First-principles data

r²SCAN+U gives monoclinic FeTi₂O₂(PO₄)₂ (space group P2₁/c) (at 300 K) a lattice thermal conductivity κ_L in the a direction of 3.7 W/m-K, a b-axis lattice thermal conductivity of 3.8 W/m-K and a lattice thermal conductivity κ_l in the c direction of 3.0 W/m-K.
r²SCAN+U predicts that rhombohedral GaAlCr₂O₆ (space group R3) (at 300 K) has a κ_ph of 19 W/m-K, an isotope-pure lattice thermal conductivity (LTC) of 19 W/m-K, a phonon thermal conductivity for a grain size of 100 nm of 9.5 W/m-K, a lattice component of thermal diffusivity of 6.1 mm²/s, a constant-volume heat capacity of 3.06 MJ/(m³ K) and an anharmonic phonon line width in % of frequency (heat-capacity-weighted average) of 0.91.